First-principles data

| crystal | space group | method | result |
|---|---|---|---|
| AuPClF3 | P21/m | r2SCAN+D4 | enthalpy of formation -1.90 eV atom⁻¹ |
| Hf₂OsAl | Fm3̄m, no. 225 | r2SCAN | total magnetic moment per atom 0.00 μB per atom |